formula  symmetry  experiment  method  result
RaPuBr6  R-3  -  r²SCAN+rVV10  shortest Pu–Br distance 2.76 Å; shortest Ra–Br distance 3.32 Å
NaCu2F6  C2/m  -  r2SCAN  electron effective mass along [010] 7.0 mₑ; effective mass m_n* for electrons 10° away from [10−1] 11 mₑ; effective mass m_n* for electrons 13° away from [101] 15 mₑ
Cs3Bi7Se12  Cm  -  r²SCAN+rVV10 shifted to the HSE06 gap  calculated energy difference ΔE (absorption onset minus band gap) 0.44 eV; direct absorption edge (α = 10 μm⁻¹) 2.21 eV; direct absorption coefficient at 589 nm 6.5 per μm; ideal solar cell efficiency for a 0.5 μm thick absorber with direct absorption only 24.2 %
Li2ZnGeS4  Pc  -  r2SCAN  compression modulus 45 GPa
TlCrS2  P21/m  -  r²SCAN shifted to the HSE06 gap  calculated energy difference ΔE (absorption onset minus band gap) 0.43 eV; direct absorption edge (α = 10 μm⁻¹) 2.14 eV; direct absorption coefficient at 589 nm 8.1 per μm; ideal solar cell efficiency for a 0.5 μm thick absorber with direct absorption only 21.8 %
C11H14ClN3O2S  P-1  -  r²SCAN+rVV10  C 2p orbital occupancy per atom 2.7; centroid of the occupied C 2p PDOS (E_VBM = 0) -5.02 eV; H 1s orbital occupancy per atom 0.6; centroid of the occupied H 1s PDOS (E_VBM = 0) -5.69 eV; O 2p orbital occupancy per atom 4.9; centroid of the occupied O 2p PDOS (E_VBM = 0) -3.80 eV
TlGdOSe  P4/nmm  -  r²SCAN+rVV10  E above hull 41 meV per atom; atomization energy per atom 5.28 eV/atom; theoretical density 8.54 g/cm³
K3Hg2  Immm  -  r2SCAN  average Bader volume per K atom 29.0 Å³; average Bader volume per Hg atom 61.3 Å³
Pb5Ge3O11  P-6  Pb5Ge3O11 (P3): refractive index 2.142 (mean index)  r²SCAN shifted to the HSE06 gap  refractive index extrapolated to infinite wavelength 2.06; high-frequency relative permittivity 4.24; n at 589 nm 2.13; Δn (long-wavelength limit) 0.013; birefringence Δn at 589 nm 0.013; V_d 21
Ca2FePt2  Immm  -  r2SCAN  magnitude of the Fe spin magnetic moment with spin-orbit coupling 3.13 μ_B; magnitude of the Pt spin magnetic moment with spin-orbit coupling 0.18 μ_B
Ti2OF5  P3_221  -  r²SCAN+U  electron effective mass m_n* (density of states) 1.3 mₑ; effective conduction band density of states (300 K) 3.9e+19 cm⁻³; ΔE to next CB (same spin) 0.00 eV; exchange splitting between the conduction band minima of the two spin channels 0.45 eV; effective hole mass 4.6 mₑ; m_h* (DOS) 5.5 mₑ
Ti2Ni2Pt2ZnAl  P-4m2  -  r2SCAN  calculated band gap with SOC 0.00 eV